Computed values

Calculations on MoOCl* → MoCl* + O* on the Si-terminated (10$\bar{1}$1) surface of hexagonal MoSi$_2$ with r2SCAN+rVV10//rev-vdW-DF2 (remark: the same calculation in rev-vdW-DF2 missed its lab check) yield a forward barrier E$_a$,fwd, referenced to the adsorbed reactant of 0.26 eV. With HISS, we obtain for interstitial Ag in baddeleyite-type HfO$_2$ (spin-polarized, total moment 1 μB at charge state 0 and 0 μB at charge state -1) (remark: one charge is never the lowest (negative U); this method missed its lab check) an acceptor level (0/1−) above E$_v$ of 5.38 eV and an acceptor level (0/1−) below E$_c$ of 1.19 eV. With rev-vdW-DF2//r2SCAN+rVV10, we obtain for the reaction O-H* + Hf(NMe2)4 → O-Hf(NMe2)3* + HNMe2 (Hf(NMe2)4 = tetrakis(dimethylamido)hafnium) at a full inhibitor layer of butanethiol (bound by BuSH + OH* → C4H9S* + H2O; 3.1 per nm²) on a-Ta$_2$O$_5$ (4.7 OH/nm²) (slab cell with a surface area of 1.27 nm²) (remark: not checked against measurements; from a constrained structure, not a true saddle; one patch of a glass that a learned potential made; the slab has a lower form) an apparent activation energy relative to the separated reactants of -0.41 eV and an energy barrier with respect to the adsorbed state of 0.79 eV. Calculations on an O atom (bonded to 2 In and 1 Ga; 2.90 Å from the defect) at interstitial H (charge -1; as H on metal; nearest metals Ga at 1.5 Å, Ga at 2.5 Å, In at 2.6 Å, In at 3.0 Å and In at 3.1 Å) in amorphous In-Ga-Zn oxide (In:Ga:Zn = 2:2:1) with r2SCAN (remark: such values missed their lab check; a learned potential made the glass; usually not the lowest form at this charge; includes a lasting rearrangement of the glass) yield a ¹⁷O quadrupolar coupling constant C_Q of 5.12 MHz and an EFG asymmetry parameter η of 0.69. Calculations on In segregated at the Σ9 (114)[1$\bar{1}$0] symmetric tilt grain boundary in bcc Mo (solute concentration at the boundary of 1 atom/0.84 nm²) with r2SCAN (remark: not checked against measurements) yield an E$_{seg}$^FS (substitutional site in bulk Mo → as-cleaved surface site, negative = bound) of -2.51 eV. With r2SCAN+rVV10, we obtain for Gd-substituted wurtzite Al$_{0.83}$Sc$_{0.17}$N (2.08% cation-site substitution) (σ = 0, single SQS configuration, Al$_{39}$Sc$_8$GdN$_{48}$) a (Z*$_{11}$ + Z*$_{22}$)/2 of N, mean, with axis 3 along c of -2.66 e and a mean Z*$_{zz}$ of N (z ∥ c) of -2.82 e. With HISS, we obtain for interstitial H in amorphous Ga-Zn oxide (Ga:Zn = 2:1) (168-atom sample no. 2, Fermi level at the conduction band minimum, against ½H2) (remark: a learned potential made the glass; the activation energy is too high, to judge by measurements) a combined formation (lowest) and long-range migration energy, E$_f$ + E$_b$, in the +1 charge state of 1.03 eV. Calculations on gaseous WOBr4 (10 Pa in a N$_2$ background of 100 Pa) with unimolecular rate theory on r2SCAN-D4//PBE0-D3(BJ) (remark: the same calculation in ωB97M-V missed its lab check on main-group rates) yield a log10 of an upper bound on the total one-step unimolecular decomposition rate in s⁻¹ at 100 °C of -13.8, a log10 of an upper bound on the total one-step unimolecular decomposition rate in s⁻¹ at 200 °C of -7.6, a log10 of an upper bound on the total one-step unimolecular decomposition rate in s⁻¹ at 300 °C of -3.9, a log10 of an upper bound on the total one-step unimolecular decomposition rate in s⁻¹ at 400 °C of -1.4 and a temperature at which the upper bound on the total single-step unimolecular decomposition rate constant reaches 0.01 s⁻¹ of 370 °C. With G₀W₀@r2SCAN + r2SCAN relaxation energies, we obtain for interstitial As in rhombohedral YOF (remark: a lower state may be missing; the guest may have taken a host atom's site; the host's gap may be too narrow; not converged with the cell's size; not checked against measurements) a transition level (1−/3−) above E$_v$ of 4.86 eV. With LC-ωPBE-D3(BJ)/SMD//B3LYP-D4, we obtain for the aqueous cleavage of the Si-O bond of Si(OH)3-OAl(OH)3⁻ (a cluster model of a silicate of Al) by F⁻ (associative pathway, 3 additional explicit waters, etchant concentration 1 mol/L) (remark: this method missed its lab check; continuum solvation is poor at so high a charge; the metal has fewer neighbors than in many solids, so may react far more easily than its film; the metal may hold too few waters; forms with a further bridge, which can be much lower, were left out) a Gibbs free energy barrier at 25 °C (largest rise from the reactants or any preceding minimum) of 108.9 kJ mol⁻¹ and a log₁₀(k$_{TST}$/s⁻¹) per bond (25 °C, [etchant] = 1 M) of -6.3. With B3LYP-D4/C-PCM with no outer waters, we obtain for aqueous [VO(OH)3(H2O)]⁻ (distorted trigonal bipyramidal, doublet) a V–oxo bond length of 1.633 Å, a shortest V–O(hydroxide) distance of 1.906 Å, a longest V–OH bond length of 1.917 Å and a V–OH2 bond length of 2.188 Å. Calculations on the reaction O-H* + PH2(tBu) → O-PH2* + isobutane (PH2(tBu) = (tert-butyl)phosphine) on a-SiO$_2$ (4.1 OH/nm²) (slab cell with a surface area of 1.45 nm²) with optB88-vdW//r2SCAN+rVV10 (remark: not checked against measurements; one patch of a glass that a learned potential made; the slab has a lower form) yield an overall reaction energy, separated reactants to separated products of -0.48 eV. Calculations on S-site-doped 2H-WS$_2$ (P63/mmc) with an atomic ratio Cl/(S + Cl) of 1.56% (5.7×10²⁰ cm⁻³) (neutral dopants periodically arranged in the layered bulk, cell fixed to the undoped r2SCAN+rVV10 one, spin-orbit interaction omitted) with TASK on r2SCAN+rVV10 geometries (remark: not checked against measurements; its carriers are neither clearly free nor bound) yield an energy of the conduction valley at 0.25 of the way from K to H relative to the band edge (undoped host) of 0.022 eV. With optB88-vdW//rev-vdW-DF2, we obtain for the dissociation step *CH$_2$NH → *CH$_2$ + *NH on the (110) facet of IrAl terminated by both Al and Ir (remark: not checked against measurements) a ΔE of reaction with adsorbates at infinite separation of 0.12 eV. With ωB97M-V/SMD//B3LYP-D4 with 12 explicit outer waters and a learned potential's vibrations, we obtain for the aqueous conversion of [Mn(C6H5O7)(H2O)4]⁻ (octahedral, sextet, ligand bound by 2 carboxyl O, protonated at alcohol O) to [Mn(C6H5O7)(H2O)3]⁻ (octahedral, sextet, ligand bound by 1 alcohol OH and 2 carboxyl O, protonated at coordinated alcohol O) (balanced by liquid water; ligand, in any protonation state: citrate) (remark: not checked against measurements; unsure by about 10 kJ/mol) a change in standard Gibbs free energy at 25 °C of 9.0 kJ mol⁻¹. With scalar-relativistic CCSD(T), we obtain for a pair of neutral Ta and Bi atoms in vacuum (lowest potential curve found, separated-atom asymptote set to zero) (remark: not checked against measurements; lacks spin-orbit coupling, which matters here) an interaction potential at an internuclear distance of 1.2 Å of 151.0 eV, an interaction potential at an internuclear distance of 1.3 Å of 100.5 eV, an interaction potential at an internuclear distance of 1.4 Å of 66.73 eV, an interaction potential at an internuclear distance of 1.5 Å of 44.37 eV, an interaction potential at an internuclear distance of 1.6 Å of 29.43 eV and an interaction potential at an internuclear distance of 1.8 Å of 11.72 eV.